## rock-salt MgO, sodium–vacancy complex (Na_Mg–V_Mg), charge +1, spin 2, about C2v symmetry, nucleus: Na with 6 O at 2.21 to 2.25 Å, part of the defect, 2.25 Å from the atom with the most spin
PBEsol on HSE06 geometries results
remark: the isotropic part lacks core polarization
isotropic ²³Na hyperfine coupling a: -2.60 MHz
axial ²³Na hyperfine coupling b (A∥ = a + 2b): -0.31 MHz